Simulation summary

At the DFT-HSE06 level, a neutral Au interstitial (Au_{i}) in AuCu5Sn3Bi3 intermetallic [P3m1, No. 156] (36-atom cell, from the pure elements) (remark: doubtful: it includes the strain energy of another functional's geometry) shows a defect formation energy of -0.11 eV. According to SevenNet-0 (machine-learned potential), a neutral Au monovacancy (V_{Au}) in HfAuAg intermetallic [I4mm, No. 107] (27-atom cell, from the pure elements) has a defect formation energy of 2.11 eV. At the DFT-HSE06 level, a neutral Y monovacancy (V_{Y}) in YPt2Zn intermetallic [P4/mmm, No. 123] (32-atom cell, from the pure elements) (remark: doubtful: it includes the strain energy of another functional's geometry) shows a defect formation energy of 3.90 eV. At the DFT-r2SCAN level, neutral antisite Se on the Ga sublattice (Se_{Ga}) in yttrium gallium selenide (YGaSe2) [R-3m, No. 166] (28-atom cell, from the pure elements) shows a defect formation energy of 2.51 eV.